Simulation summary

The reaction [C5H7O2]* + Mo(PhEt)2 → [C5H7O2]Mo(PhEt)* + PhEt (Mo(PhEt)2 = bis(ethylbenzene)molybdenum) at a full inhibitor layer of acetylacetone (enol) (bound by Hacac → C5H7O2* + ½ H2; 3.4 per nm²), less one molecule per cell, on bare TiN(100) (1.78 nm² cell, gas at 10 Pa) was studied in transition-state theory on r2SCAN+rVV10 (remark: not checked against measurements; from a constrained structure, not a true saddle; its electronic state is in doubt; with estimated vibrations), where its log10 of the prefactor of the reaction from the adsorbed state in s⁻¹ (250 °C) equals 12.8 and its log10 of the rate constant of the reaction from the adsorbed state in s⁻¹ (250 °C) equals -15.9.